First-principles data

We ran DFT (r2SCAN) on the 24 Zn atoms in low-density a-InGaZnO4 (ρ = 5.24 g/cm³) (pristine structure from quench run 2) (remark: such values missed their lab check; a learned potential made the glass) and found that its mean absolute ⁶⁷Zn quadrupolar coupling constant C_Q over all sites is 24.8 MHz, its mean zinc-67 quadrupolar coupling magnitude C_Q for the 17 atoms with 4 oxygen nearest neighbours is 25.9 MHz and its mean zinc-67 quadrupolar coupling magnitude C_Q for the 7 atoms with 5 oxygen nearest neighbours is 22.0 MHz.